DFT results

alpha-aluminum(III) oxide, O–H defect pair (Oᵢ–Hᵢ), charge +1, C1 symmetry, local vibrational mode: the highest of 4, mainly a stretch of O-H | RPBE at r2SCAN's lattice (remark: rough, as the stretch pulls hard on its neighbours) | vibrational wavenumber in the harmonic approximation using a cell with 80 sites and a single k point 2053 cm^-1